Calculated properties

* gaseous InHI, name: hydridoiodoindium: binary-encounter-Bethe (BEB) theory on Hartree-Fock orbitals with an ωB97M-V threshold (remark: this method missed its lab check) peak electron-impact total ionization cross section (TICS) 10.1 Å²